crystal, system, functional, remark, axial component b of the ¹⁰⁷Ag hyperfine tensor (A_∥ = A_iso + 2b) [MHz]
β-silicon carbide, "Ag-on-Si substitution (AgSi), 3C polytype, charge +1, spin 1, about C3v symmetry, nucleus: Ag with 4 C at 2.13 to 2.14 Å, part of the defect, 2.13 Å from the atom with the most spin", r2SCAN on HSE06 geometries, "transition-metal guests' couplings missed their lab check; the orbital term is left out, and may be large", 11.2
beta-silicon nitride, "Ag interstitial (Ag_{i}), charge 0, spin 1/2, about C3h symmetry, nucleus: Ag with 9 N at 2.53 to 2.86 Å and 3 Si at 2.71 Å, part of the defect and with the most spin", HSE06, "transition-metal guests' couplings missed their lab check; the orbital term is left out, and may be large", -1.54